Simulation summary

formula  case  theory  remark  lower limit of the base-10 logarithm of the rate of uptake on TiN(100) relative to that on Si3N4 at 150 °C  lower limit of the base-10 logarithm of the rate of uptake on TiN(100) relative to that on Si3N4 at 250 °C  lower limit of the base-10 logarithm of the rate of uptake on TiN(100) relative to that on Si3N4 at 350 °C  upper limit of the base-10 logarithm of the uptake rate on TiN(100) relative to Si3N4 at 150 °C  upper limit of the base-10 logarithm of the uptake rate on TiN(100) relative to Si3N4 at 250 °C  upper limit of the base-10 logarithm of the uptake rate on TiN(100) relative to Si3N4 at 350 °C
bare TiN(100) compared with a-Si3N4 terminated by 4.3 NH2 and 4.3 NH groups per nm²  initial uptake of tricarbonyl(2,3-dimethylbutadiene)ruthenium after the inhibitor 3-hexyne (100 Pa; a full layer wherever it stays), p_precursor = 10 Pa  transition-state theory on rev-vdW-DF2//r2SCAN+rVV10 (no better than guessing on published processes)  this method missed its lab check on sticking probabilities; first steps on ideal surfaces, not a film's selectivity; one patch of a glass that a learned potential made; the limits are for a further step that takes 1 s or no time; the slab has a lower form; this approach missed its lab check on selectivity; uptake on TiN(100) is rough  15.7  12.1  -14.6  17.1  13.4  -8.8